Simulation summary

Q: What does MACE-MPA-0 (machine-learned potential) give for PdNiGe2 (Pmn21) (remark: without LO-TO splitting)?
A: The top zone-centre optical mode is 240 cm⁻¹.